Calculated properties

amorphous InGaZnO₄ with an O vacancy, quenched at a rate of 3 K/ps, 168-atom sample no. 4
functional: HSE06
remark: a learned potential made the glass; not checked against measurements; the RPA puts such levels lower in energy
defect level +2/0 below EC (positive = below the CBM), with each charge state at its minimum-energy site: -0.49 eV

methyl-functionalized amorphous SiO₂ (model of SiOCH) with 2.8 Si-CH₃/nm² and 1.4 OH/nm², (1-ethyl-1,4-cyclohexadiene)(ethylbenzene)ruthenium adsorbed, 1.45 nm² cell
functional: transition-state theory on rev-vdW-DF2//r2SCAN+rVV10
remark: not checked against measurements; one patch of a glass that a learned potential made; the slab may have a lower form
Arrhenius desorption activation energy of the intact molecule at 250 °C: 0.66 eV
log10(k_des/s⁻¹) for molecular desorption at 150 °C: 10.5
log10(k_des/s⁻¹) for molecular desorption at 250 °C: 12.1
log10(k_des/s⁻¹) for molecular desorption at 350 °C: 13.1

am-HfO₂ with a surface OH concentration of 6.7 per nm², F atom (bonded to Hf, and to Hf of the surface; one of 3 alike) of intact adsorbed HfF4, coverage 0.84 per nm²
functional: PBEsol ΔSCF on r2SCAN+rVV10 geometries
remark: not checked against measurements; one small patch, and a learned potential made the glass
F 1s core-level shift (CLS) from the line of F bound to Hf in gas-phase HfF₄: -3.30 eV

MeOH adsorbed on Si(111), with one CH3 on each top Si atom, coverage 0.87 per nm², intact
functional: r2SCAN+rVV10
surface deformation energy: 0.00 eV
adsorbate distortion energy: 0.00 eV
adsorbate-slab interaction energy, excluding deformation energies: -0.20 eV
nonlocal correlation contribution to the adsorption energy (dispersion): -0.11 eV
ΔZPE of adsorption: 0.02 eV
highest harmonic wavenumber of the adsorbate: 3809 cm^-1

isolated Ru adatom on Ru(0001) with 0.25 ML N
functional: transition-state theory on RPBE
remark: not checked against measurements; functionals disagree on its spin; the added element's arrangement is assumed; the prefactor is assumed, and may be tenfold off
jump rate per path along the easiest diffusion direction at 25 °C: 2.5e+08 s⁻¹
jump rate per path along the easiest diffusion direction at 100 °C: 2.4e+09 s⁻¹
jump rate per path along the easiest diffusion direction at 250 °C: 3.4e+10 s⁻¹
jump rate per path along the easiest diffusion direction at 400 °C: 1.6e+11 s⁻¹

CoSi₂(111) (bare, Si-Co-Si termination), surface Co atom (bonded to 7 Si, and to Br of the adsorbate; 0.5 Å below the adsorbate-free surface's top heavy atom) beside reacted HBr (split into Br (on Co and Si) and H (on Co)), coverage 0.91 per nm²
functional: RPBE ΔSCF on r2SCAN+rVV10 geometries
remark: its lab check passed, but had no case like this; other products may be lower
Co 2p3/2 binding energy shift relative to the substrate peak: -0.33 eV